DFT results

According to PBEsol+U, a (110) slab of monoclinic TiGeO4 [No. 12] (7.0 Å film) (remark: doubtful: it includes the strain energy of another functional's geometry) has a surface energy of 0.7 J/m2.
At the HSE06 level, monoclinic Al5GaSi6P6 [No. 8] shows a theoretical band gap of 1.7 eV.
At the HSE06 level, a (100) slab of orthorhombic Ta2Ge [No. 62] (13.6 Å film) shows a work function of 3.5 eV.
At the r²SCAN+SOC level, tetragonal Cu2ZnAsS4 [No. 121] shows a density of states within about 0.4 eV of the Fermi level of 0.309 states/eV per atom.